Simulation summary

Ti₂ZnN MAX phase, Ti-site Au (AuTi), 1 in 16 by DFT (PBEsol) -> substitutional energy 2.69 eV
Y₅Si₃ in P6₃/mcm, Si-site Rh (RhSi), 1 in 12 by MACE-MPA-0 (machine-learned potential) -> substitutional energy 0.51 eV
keatite (SiO₂) in P4₃2₁2, Si-site Al (AlSi) (site 1 of 2), 1 in 12 by r2SCAN meta-GGA -> substitutional energy 2.61 eV
D024 ZrPt₃ in P6₃/mmc, Zr-site Hf (HfZr) (site 2 of 2), 1 in 8 by TM (remark: doubtful: it includes the strain energy of another functional's geometry) -> substitutional energy -0.21 eV
Ga₈P₅As₃ in P1, As-site Sb (SbAs) (site 3 of 3), 1 in 6 by HSE06 hybrid DFT (remark: doubtful: it includes the strain energy of another functional's geometry) -> substitutional energy 0.80 eV
α-CdP₂, P-site Ga (GaP) (site 2 of 2), 1 in 16 by r2SCAN+rVV10 -> substitutional energy 1.30 eV
Sr₄SbTe₃ in Pm3̄m, Sb-site Bi (BiSb), 1 in 4 by AM05 (remark: doubtful: it includes the strain energy of another functional's geometry) -> substitutional energy 0.20 eV
Cu₂HgSiS₂Se₂ in C2, Si-site B (BSi), 1 in 4 by DFT (PBEsol) -> substitutional energy 1.05 eV
BaIn₂O₄ in I4₁/amd, O-site P (PO), 1 in 16 by HSE06 hybrid DFT (remark: doubtful: it includes the strain energy of another functional's geometry) -> substitutional energy 4.98 eV
Sc₅InN₆ in P2/m, Sc-site Al (AlSc) (site 3 of 3), 1 in 10 by PET-OMat-S (machine-learned potential) -> substitutional energy 2.18 eV
HfSnS₄ in C2/m, S-site As (AsS) (next to 2 Hf and 1 Sn), 1 in 24 by SevenNet-l3i5+D3(BJ) (machine-learned potential) -> substitutional energy 2.08 eV
MgYPd₂ in P4/mmm, Mg-site Sn (SnMg), 1 in 8 by mBEEF (remark: doubtful: it includes the strain energy of another functional's geometry) -> substitutional energy 0.17 eV